## orthorhombic lanthanum rhodium germanide La₃Rh₄Ge₄ (space group No. 71), -3% biaxial strain in the (001) plane
PET-OMAD-S (machine-learned potential) results
volume: 19 Å³ per atom

## tetragonal Al-Ag-Zn compound AlAg₅Zn₂ (space group No. 139)
r2SCAN meta-GGA results
volume: 16 Å³ per atom

## β-NaFeO2-type MgSiN₂, -0.8% uniaxial strain along [001]
HSE06 hybrid DFT results
electron effective mass m*: 0.37 m_0

## IrCo5Ag2 (space group Amm2), +1% uniaxial strain along [001]
GGA-PBEsol results
density of electronic states g(E) within roughly 0.2 eV on either side of the Fermi level: 1.188 states/eV per atom
near-E_F spin polarization: -65.95 %
largest atomic spin magnetic moment: 1.857 μB
ΔE vs. the undeformed cell: 0.606 meV/atom
uniaxial tensile stress (negative in compression): 1.406 GPa

## tetragonal CSe₂ (space group No. 136)
mBJ results
calculated direct band gap: 2.686 eV

## trigonal vanadium palladium gold sulfide V₂PdAuS₄ (space group No. 149), +1% uniaxial strain along [0001]
MVS results
density of electronic states g(E) within roughly 0.4 eV on either side of the Fermi level: 0.485 states/eV per atom

## hexagonal scandium yttrium nitride Sc₃YN₂ (space group No. 194), +2.4% biaxial strain in the (0001) plane
r2SCAN meta-GGA results
strain component in the direction normal to (0001): -1.004 %

## rhombohedral iridium gold fluoride IrAuF₆ (space group No. 148)
GGA-PBEsol results
volume: 14 Å³ per atom

## monoclinic strontium magnesium gallium arsenide Sr₂MgGa₂As₄ (space group No. 12), +1.5% shear strain between [100] and [010]
r2SCAN meta-GGA results
density of electronic states g(E) within roughly 0.2 eV on either side of the Fermi level: 0.079 states/eV per atom
ΔE vs. the undeformed cell: 0.388 meV/atom
shear component of the stress tensor: 0.344 GPa

## TaPd (space group Pm-3m)
PBEsol+DMFT results
largest long-lived d-shell local moment in the paramagnetic state: 0.030 μB
largest unscreened (instantaneous) d-shell local moment: 0.844 μB
QP mass enhancement: 1.017

## wolframite-type TaScO₄, -1.2% uniaxial strain along [010]
HSE06 hybrid DFT results
longest Ta–neighbour distance in the first coordination sphere: 2.122 angstrom

## tetragonal Au-Co-Sn compound Au₂CoSn (space group No. 123)
r2SCAN meta-GGA results
remark: doubtful: it relaxed to a cell whose proportions differ from the given one's by over 8%
density of electronic states g(E) within roughly 0.2 eV on either side of the Fermi level: 0.553 states/eV per atom
average Fermi velocity: 5.372 10⁵ m/s
near-E_F spin polarization: -54.44 %
largest atomic spin magnetic moment: 2.118 μB

## orthorhombic Sb₂GaP₃ (space group No. 71)
r2SCAN-L results
density of electronic states g(E) within roughly 0.2 eV on either side of the Fermi level: 0.406 states/eV per atom

## NaRuBiSbO6 (space group R3), +1.2% biaxial strain in the (0001) plane
CHGNet 0.3.0 (machine-learned potential) results
volume: 14 Å³ per atom

## CoGe (space group F-43m)
DFT-LDA results
remark: doubtful: it includes the strain energy of another functional's geometry
total-energy difference E − E_C2/m: 830.8 meV/atom

## Ba2AgSbO6 (space group I4/m)
HSE06 hybrid DFT results
calculated direct band gap: 2.245 eV

## triclinic calcium magnesium molybdenum oxide Ca₂MgMoO₆ (space group No. 2), on the lattice of Sr2MgMoO6
HSE06 hybrid DFT results
strong-absorption onset (α = 10 μm⁻¹): 4.103 eV
reflectance R at λ = 589 nm: 14.37 %
real part of the complex refractive index at 589 nm: 2.221
k at 589 nm: 0.000
real part of the complex refractive index at 193 nm: 1.544
k at 193 nm: 0.721

## orthorhombic platinum palladium germanide Pt₅PdGe₃ (space group No. 38)
PET-OMat-S (machine-learned potential) results
remark: without LO-TO splitting
maximum zone-center phonon frequency (no LO-TO splitting): 242 cm⁻¹

## ZnP2 (space group Pna21)
HLE17 results
electron effective mass m*: 0.59 m_0

## rhombohedral Hg₃Be₄S₆Se (space group No. 160)
PET-OMat-S (machine-learned potential) results
formation energy: -0.5 eV per atom

## monoclinic vanadium chromium boride VCrB₂ (space group No. 12)
r2SCAN meta-GGA results
density of electronic states g(E) within roughly 0.4 eV on either side of the Fermi level: 0.534 states/eV per atom

## tetragonal Bi₂GdO₄Cl (space group No. 123), -3% biaxial strain in the (001) plane
GGA-PBEsol results
lowest ω_opt(Γ) (< 0 if imaginary): 60.66 cm⁻¹

## SrMoO3 (space group Imma), +1.6% biaxial strain in the (001) plane, other dimensions held
r2SCAN meta-GGA results
density of electronic states g(E) within roughly 0.4 eV on either side of the Fermi level: 0.397 states/eV per atom
ΔE vs. the undeformed cell: 8.621 meV/atom
average in-plane stress (tensile positive): 6.659 GPa

## orthorhombic Ni-Au-Ag-In compound Ni₂AuAgIn₂ (space group No. 38)
MACE-MPA-0 (machine-learned potential) results
formation energy: -0.1 eV per atom